Computed values

Formula, Space group, Theory, Remark, Relative energy vs. the R-3 ordering with 61% heteroatomic pairs [meV per atom]
YLaO3, R3, r2SCAN, doubtful: a label or description may not fit the structure that was computed, 1.478